Calculated properties

crystal; symmetry; theory; energy separation ΔE to the next valence band [eV]
La2Ti2O7; P21; r2SCAN meta-GGA; 0.00
trigonal Br6 Cd1 Hf1; P-31c; r2SCAN+rVV10; 0.00